Calculated properties

| Formula | Symmetry | Case | Method | Remark | Result | experiment |
|---|---|---|---|---|---|---|
| monoclinic SiSe2 | P21/c | Cl at the Se position (site 3 of 4), 1 in 32 | DD-r2SCANH | - | theoretical largest energy gap near the Fermi level 2.297 eV; theoretical E_LUMO − E_HOMO 2.297 eV; net magnetic moment of the simulation cell (spin only) 1 μB; largest local spin magnetic moment μ_spin 0.256 μB | undoped SiSe2 (phase not stated): band gap = 2.4 eV |
| SrV3O8 | C2/m | - | PBEsol | without LO-TO splitting | ω_max(Γ) 945 cm⁻¹ | - |
| monoclinic ZrS3 | P21/m | Al at the S position (site 2 of 3), 1 in 36 | HSE06+D3(BJ) | doubtful | net magnetic moment of the simulation cell (spin only) 0.000 μB; largest local spin magnetic moment μ_spin 0.090 μB | - |
| hexagonal La6RhSn2 | P-62m | - | HSE06 | - | electronic density of states near the Fermi level (within about 0.2 eV) 1.081 states/eV per atom | - |
| tetragonal MgIr4 | I4/m | - | PBEsol | - | cell volume per atom 14 Å3/atom | - |
| orthorhombic Y3Cu4Si4 | Immm | - | r²SCAN | - | a-axis lattice constant 4.131 Å; b 6.525 Å; length of lattice vector c 13.67 Å; calculated density 5.709 g/cm³; average nearest-neighbour interatomic distance 2.580 Å; mean bond length at the Si site for 3-fold coordination 2.463 Å | - |
| hexagonal La3PdSn3Ge2 | P-62m | - | BEEF-vdW | doubtful: it includes the strain energy of another functional's geometry | enthalpy of formation -0.7 eV atom⁻¹ | - |
| Nb2PtPd9 | P4/mmm | - | HSEsol | - | electronic density of states near the Fermi level (within about 0.4 eV) 0.304 states/eV per atom | - |
| monoclinic Y2CoSi2 | C2/m | (010) slab, 4.1 Å film | HSE12 | - | net spin moment 0.3 Bohr magnetons per atom | - |
| tetragonal Ti8Zn | I4/mmm | - | vdW-DF2 | doubtful: it includes the strain energy of another functional's geometry | enthalpy of formation 0.0 eV atom⁻¹ | - |
| rhombohedral SrIn2SnO6 | R3 | Ga at the Sn position, 1 in 4 | r²SCAN | - | net magnetic moment of the simulation cell (spin only) 1 μB; largest local spin magnetic moment μ_spin 0.225 μB | - |
| Sr2SnP2 | Cmc21 | - | PET-OMat-S (machine-learned potential) | - | enthalpy of formation -0.8 eV atom⁻¹ | - |